Q: What does PBEsol give for SmPt2Zn2 (P4/mmm) (+1.6% (110) biaxial strain, out-of-plane dimension fixed)?
A: The spin polarisation near the Fermi level is 84.67 % and the mean in-plane stress, positive in tension is 4.094 GPa.

Q: What does HSE06 give for La2Rh4CoBi3 (P-4m2) (remark: doubtful)?
A: The spin polarisation near the Fermi level is 15.32 %.

Task: estimate the LDA result for KReF6 (Fm-3m).
Answer: spin polarisation near the Fermi level 100 % and largest spin moment on one atom 1.480 μB

Task: estimate the vdW-DF-cx result for Mn4Fe2GaGe (Pmmm).
Answer: spin polarisation near the Fermi level 20.83 % and largest spin moment on one atom 1.951 μB